Simulation summary

With LAK on r2SCAN geometries, we obtain for InAlP2 (P-4m2) with S replacing 6.25% of the P atoms, i.e. 1.4×10²¹ S atoms per cm³ (ordered alloy phase, periodic dopants in the neutral charge state, undoped r2SCAN lattice vectors, spin-orbit effects omitted) (remark: not checked against measurements) a conduction valley energy at k = 0.21·Z (from Γ) relative to the CBM in the undoped host of 0.137 eV, a change in the conduction valley energy at 0.21 of the Γ→Z path relative to the band edge due to doping of -0.011 eV, a conduction valley energy at R relative to the CB edge, undoped host of 0.324 eV and a Δ energy of the R conduction valley above the CBM, doped vs. undoped of -0.098 eV. With r2SCAN+rVV10//rev-vdW-DF2, we obtain for the reaction NiCp(NO)* → Ni(cyclo[CCHCHCHCH])(NO)* + H* on Ni/Si-terminated NiSi(111) precovered with 7.8 Ni per nm² (1.16 nm² surface supercell) (remark: the same calculation in rev-vdW-DF2 missed its lab check on clean surfaces' barriers) an activation barrier relative to the adsorbed reactant of 0.76 eV and an E_a,app (from the gas-phase reactant) of -3.07 eV. Calculations on an O atom (bonded to 3 Ga; 3.00 Å from the defect) at interstitial H (charge -1; as a hydroxyl; nearest metals Ga at 2.5 Å, Zn at 2.6 Å, Ga at 2.7 Å, Zn at 2.8 Å and Ga at 3.0 Å) in a-GaZnO (Ga:Zn = 5:1) with r²SCAN (remark: not checked against measurements; a learned potential made the glass; metals trap two of the electrons; without the cell's charged background, about 0.2 eV higher per unit of positive charge; with the core hole its sign may differ) yield an initial-state chemical shift of the O 1s binding energy from its mean in the defect-free film of 0.49 eV and an initial-state chemical shift of the O 1s XPS binding energy from the same atom's defect-free value of 0.12 eV. Calculations on a P–vacancy defect pair (PSi–VC) in beta-silicon carbide (3C polytype, charge 0, spin 1/2, about Cs symmetry, nucleus: P with 3 C at 1.86 Å, part of the defect, 3.19 Å from the atom with the most spin) with PBEsol on HSE06 geometries (remark: another electronic state than HSE06's) yield a Voronoi atomic spin population ρ of 0.012 electrons. Calculations on the removal of one surface atom as Rh(g) on F adsorbed on clean Rh(100), coverage 7.0 nm⁻² (surface unit cell of 1.15 nm²) with RPBE//r2SCAN+rVV10 (remark: not checked against measurements; an upper bound) yield an energy required for removal at the least strongly held site found, any ligands being taken from the surface of 5.40 eV. With DD-r2SCAN, we obtain for Mg on Hf's site next to Nb on Hf's site in monoclinic HfO2 (space group P21/c) (in its lowest form at each charge) (remark: the pair may not be bound; the supercell may bias an open shell's anisotropy; not checked against measurements) a rate of change of the formation energy with equibiaxial tensile strain in (001), charge -3, Fermi level at the top of the valence band of -115 meV/% and a strain coefficient of the formation energy for uniaxial stress along [100], tension positive, charge state q = -3, E_F = VBM of -163 meV/%. With ωB97M(2) with measured sublimation enthalpies and rev-vdW-DF2's formation energy of the solid, we obtain for the reaction Cu(hfac)(cod)(g) + 3/2 [Al(N(CH3)2)3]2(g) + 7/2 H2(g) → CuAl2(s) + Al(N(CH3)2)2(hfac)(g) + cod(g) + 7 HN(CH3)2(g) (cod: 1,5-cyclooctadiene, hfac: hexafluoroacetylacetonate) (remark: the same calculation in ωB97M-V missed its lab check) a heat of reaction at 298 K (ΔH) of 3.44 eV. With HSE, we obtain for Ge substituting for La (GeLa) in hexagonal lanthana (charge -2, spin 1/2, about C1 symmetry, nucleus: La with 7 O at 2.33 to 3.15 Å, 3.71 Å from the atom with the most spin) (remark: this charge is never the stable one; the isotropic part lacks core polarization) an isotropic hyperfine constant a_iso of ¹³⁹La of 14.2 MHz and an anisotropic ¹³⁹La hyperfine coupling constant b (A∥ = a + 2b) of 3.74 MHz. Calculations on the gas-phase silylation TaH3Cp2 + SiH4 → TaH2(SiH3)Cp2 + H2 with ωB97X-D3(BJ) yield a molar reaction entropy Δ_rS at T = 298 K and p = 1 bar of -21.3 J/(mol K) and a change in zero-point energy on reaction of -7.2 kJ/mol. Calculations on gaseous CF2CFCF2 (name: pentafluoroallyl radical) with G0W0@ωB97X-D3(BJ)//ωB97X-D3(BJ) (remark: not checked against measurements) yield a binding energy of the occupied level numbered 19 from the HOMO, degenerate sets counted once of 24.3 eV, a binding energy of the occupied level numbered 20 from the HOMO, degenerate sets counted once of 26.8 eV, a binding energy of the occupied level numbered 21 from the HOMO, degenerate sets counted once of 39.0 eV and a binding energy of the occupied level numbered 22 from the HOMO, degenerate sets counted once of 40.6 eV. Calculations on a surface Ir atom (bonded to 9 Ir, and to Br and Ti of the adsorbate; 1.2 Å below the adsorbate-free surface's top heavy atom) beside intact adsorbed TiBr4 on Ir(111)-(2×2) with 0.25 ML of O in fcc sites (θ = 0.98 nm⁻²) with r2SCAN+rVV10 (remark: at best metastable, as a reacted form is lower; a bond of the surface opens) yield a min. Ir-Ir bond distance of 2.68 angstrom, a max. Ir-Ir bond distance of 2.82 angstrom, a d(Ir–Br_ads) of 2.59 angstrom and a d(Ir–Ti_ads) of 3.24 angstrom. Calculations on the initial complex formed between Hf(OH)2F2 and H2O in the gas phase before protolytic cleavage to Hf(OH)3F and HF (calculated as a singlet) with ωB97X-D3(BJ) yield a r_H–F (bond formed during the reaction) of 2.48 angstrom and a Mayer bond order of the H–F bond formed in the reaction of 0.00. With HSE06 ΔSCF on r2SCAN+rVV10 geometries, we obtain for an N atom (in H3N2; bonded to H and N, and to Ga of the surface) of the adsorbed product of the step N2H4 → NHNH2* + H* (N2H4 dissociates at a bond to H) on pristine GaN (10-10) facet (θ = 1.01 nm⁻²) (remark: its lab check passed, but had no case like this; the product may have lower forms) a N 1s core ionization energy (relative to the vacuum level of the surface with no adsorbate, calibrated using one experimental peak) of 403.73 eV and a N 1s chemical shift referenced to the substrate's own N 1s line of 1.94 eV. With r²SCAN, we obtain for a Cl–H defect pair (Cl_Te–H_i) in ZnTe (zinc telluride) (space group No. 216) (charge state 0, C_2v symmetry) an average H–Zn bond length (2 bonds of the defect H, 64-site supercell, single k-point) of 1.712 angstrom, an average Cl–Zn bond length (2 bonds of the defect Cl, 64-site supercell, single k-point) of 2.391 angstrom and a total magnetic moment (spin contribution) of 0 μ_B. Calculations on the gas-phase ligand exchange RhH(CO)4 + Ga(CH3)3 → Rh(CH3)(CO)4 + GaH(CH3)2 with transition-state theory with Eckart tunneling on PW6B95-D3(BJ)//ωB97X-D3(BJ) (remark: not checked against measurements; a far lower saddle may exist) yield a log10 of the high-pressure-limit rate constant (cm³ molecule⁻¹ s⁻¹) at 100 °C of -38.4, a log10 of the high-pressure-limit rate constant (cm³ molecule⁻¹ s⁻¹) at 200 °C of -33.5, a log10 of the high-pressure-limit rate constant (cm³ molecule⁻¹ s⁻¹) at 300 °C of -30.2 and a log10 of the high-pressure-limit rate constant (cm³ molecule⁻¹ s⁻¹) at 400 °C of -27.9. With HSE, we obtain for Sb substituting for N (SbN) in w-aluminum nitride (N↑ − N↓ equivalent to 0 μB at q = +6 and 1 μB at q = +5) (remark: one charge is never the lowest (negative U); an unsure charge correction; such values missed their lab check) a PL FWHM (0 K, electron capture, initial charge +6) of 0.53 eV. Calculations on a Ti atom (bonded to 4 N at 2.00 to 2.09 Å, 1 F at 2.27 Å and 1 O at 2.29 Å; bonded to the added F; in the electrode's outer plane) at F on N's site (in the electrode's outer plane) in a stack of monoclinic HfO2(010) slab contacted on both sides by TiN(001) with r2SCAN ΔSCF (remark: atoms' shifts narrowly missed their lab check; one small model of the interface; the stack has a lower, rebuilt form) yield a Ti 2p3/2 BE (vs. E_F, calibrated to one measured line) of 454.85 eV and an E_B(Ti 2p) − mean E_B(Ti 2p, defect-free electrode interior) of -0.25 eV. Calculations on Ga on Ge's site next to N on Ge's site in diamond-cubic Ge (space group Fd-3m) (at the measured lattice, charge -1, spin 1/2, about C3v symmetry, nucleus: Ga with 1 N at 2.14 Å and 3 Ge at 2.48 Å, part of the defect, 3.4 Å from the atom with the most spin) with PBEsol on HSE06 geometries (remark: the cell is far too small for this state; sensitive to the k-mesh) yield a Voronoi atomic spin population ρ of 0.019 electrons. Calculations on a Co atom (bonded to 7 C, and to 2 Co of the surface) of intact adsorbed CoCp(CO)2 on bare Co(0001) (coverage 1.19 per nm²) with r2SCAN ΔSCF on r2SCAN+rVV10 geometries (remark: its lab check passed, but had no case like this; its calibration, in a metal, may not carry over; less sure for a transition metal in a compound) yield a Co 2p3/2 binding energy (referenced to the Fermi level, calibrated to one measured line) of 779.10 eV. Calculations on interstitial O atom in the vicinity of the a-HfO2/a-InGa3Zn2O8 interface (0.0 Å into the amorphous HfO2 from interface 2, bonded to 2 O at charge +2, bonded to 2 Hf + 1 In + 1 Zn at charge -2, Fermi level at the VBM of amorphous InGa3Zn2O8, against O2 molecules) with HSE (remark: one site in one model; the defect moves or rebonds away from this site; not checked against measurements) yield a ΔE_f, charge state 0 of 0.62 eV. With HSE06 ΔSCF on r2SCAN geometries, we obtain for an O atom (neighbours Ga at 1.94 Å (which has 5 O), In at 2.14 Å (6 O), Zn at 2.14 Å (4 O), In at 2.17 Å (6 O); 4.0 Å from the defect) at an O vacancy holding one H (charge +1; as H on metal; the missing O was bonded to 2 Ga and 1 Zn; nearest metals Ga at 1.7 Å, Ga at 1.7 Å, Zn at 2.6 Å, Ga at 3.5 Å and Zn at 3.5 Å) in a-In–Ga–Zn–O with cation ratio In:Ga:Zn = 2:3:1 (remark: not checked against measurements; a learned potential made the glass; includes a lasting rearrangement of the glass; without the cell's charged background, about 0.2 eV higher per unit of positive charge) an O 1s core-level binding energy shift relative to the O average in the defect-free film of -0.08 eV. With HSE, we obtain for F substituting for Se (FSe) in cristobalite-like germanium diselenide (space group No. 122) a minimum F–Ge interatomic distance in charge state -3 of 1.76 angstrom and a F off-site displacement, q = -3 of 1.15 angstrom. With LAK on r2SCAN geometries, we obtain for an O atom (bonded to 2 In and 2 Zn; 3.25 Å from the defect) at an O vacancy (charge 0; the missing O was bonded to 1 In, 1 Ga and 2 Zn; nearest metals Ga at 1.4 Å, Zn at 1.6 Å, Zn at 1.7 Å, In at 2.7 Å and Zn at 3.3 Å) in a-In–Ga–Zn–O with cation ratio In:Ga:Zn = 5:1:6 (remark: such values missed their lab check; a learned potential made the glass) a ¹⁷O quadrupole coupling constant (C_Q) of 3.34 MHz. Calculations on the band of the umbrella of CH3 bonded to Si (2 modes per cell) at the reacting site after the step O-H* + SiMe3(OMe) → O-SiMe2(OMe)* + CH4 on amorphous SiO2 with 4.1 OH/nm² (1.5 nm² supercell) with GGA-PBEsol (remark: such values missed their lab check in r2SCAN+rVV10; one small patch, and a learned potential made the glass; the product may have lower forms) yield an intensity-weighted average harmonic wavenumber of 1226 cm^-1. With HSE06 on r2SCAN geometries, we obtain for an H atom (neighbours Ga at 1.60 Å (which has 3 O), Zn at 1.87 Å (4 O), In at 2.44 Å (4 O); nearest O at 2.63 and 2.65 Å) at an O vacancy holding one H (charge 0; as H on metal; the missing O was bonded to 1 In, 1 Ga and 1 Zn; nearest metals Ga at 1.7 Å, Zn at 2.2 Å, In at 2.3 Å, Ga at 2.8 Å and Ga at 3.3 Å) in InGaZnO4 (amorphous, low density, 5.53 g/cm³) (remark: not checked against measurements; a learned potential made the glass; it may ionize in a larger cell; this form is never the stable one in HSE06) an isotropic ¹H HFCC of 19 MHz, a principal hyperfine parameter A_ii of ¹H (smallest in magnitude) of 12.1 MHz, a middle eigenvalue of the ¹H hyperfine matrix (ordered by magnitude) of 12.4 MHz and a ¹H hyperfine interaction along the principal axis of strongest coupling of 32.4 MHz. Calculations on the reaction CNH2* → NH2* + C* on Sc/Si-terminated ScSi(010) (axes c < a < b) with harmonic transition-state theory on r2SCAN+rVV10//rev-vdW-DF2 (remark: the same calculation in rev-vdW-DF2 missed its lab check on barriers) yield a 200 °C forward rate constant, log10(k/s⁻¹) of 5.2, a 300 °C forward rate constant, log10(k/s⁻¹) of 6.7, a 400 °C forward rate constant, log10(k/s⁻¹) of 7.8 and a log10 of the site-normalized backward rate constant in s⁻¹ at unit coverages, 300 °C of -2.5. With RPBE, we obtain for an As dangling bond (backed by two Ga and one As) near the interface of Al2O3 on As-terminated GaAs(001) (1.6 Å into the GaAs from interface 2, the lower As-terminated (001) face of GaAs against Al2O3, total charge 0, reaction: among the atoms of As-H + HF, a step that breaks As-H, As-H, Ga-As and Al-F and forms As-As, As-H, Ga-H, Al-F, O-Al and Al-F) (remark: one path at one site in one model; an end point may not be fully relaxed; not checked against measurements) a final-state energy relative to the isolated neutral passivated site and gas-phase HF of -0.49 eV. Calculations on a self-supporting film (orientation (111), thickness 0.71 nm) of Ag (silver) (space group No. 225) (3 atomic planes, ordered array of 6.9 N adatoms per nm² on the upper surface) with RPBE on rescaled r2SCAN geometries (remark: not checked against measurements) yield a [E(slab + n N) − E(slab) − (n/2) E(N2)]/n without ZPE of 3.42 eV. With r²SCAN, we obtain for IrAl3 (space group No. 194) (Na3As structure, under uniaxial tensile stress along [0001]) a lateral strain in the [2-1-10] direction at 1% elongation of -0.1 %, a lateral strain in the [2-1-10] direction at 2.5% elongation of -0.2 %, a lateral strain in the [2-1-10] direction at 5% elongation of -0.5 %, a lateral strain in the [2-1-10] direction at 7.5% elongation of -0.7 %, a lateral strain in the [2-1-10] direction at 10% elongation of -0.9 % and a lateral strain in the [2-1-10] direction at 12.5% elongation of -1.1 %. With RPBE, we obtain for a three-Ga-backed N dangling-bond trap near the Al2SiO5-on-GaN(0001) interface (1.0 Å into the GaN from interface 2, the N face, (000-1), of GaN against Al2SiO5, total charge 0, reaction: N-H → bare N + H on a nearby anion) (remark: one path at one site in one model; the products have a lower arrangement; not checked against measurements) a reverse barrier of 0.10 eV and an energy change of the reaction (products minus reactants) of 1.69 eV. Calculations on the transition state of nitrogen in-diffusion at the aluminum-terminated Al3Ti(110) surface (1.4 × 10¹⁴ N atoms/cm², between the preferred adsorption site and the preferred site up to 2.15 Å below the surface) with rev-vdW-DF2 yield a maximal displacement magnitude among host atoms of 0.46 angstrom and a deformation energy E_def of the host lattice of 0.71 eV. Calculations on an In atom (bonded to 5 O at 2.08 to 2.19 Å) in amorphous In-Zn oxide (In:Zn = 5:1) (defect-free, quenched sample 5) with r2SCAN with semicore states (remark: such values missed their lab check, which had only other elements; a learned potential made the glass) yield a ¹¹⁵In nuclear quadrupole coupling constant (C_Q) of 210 MHz.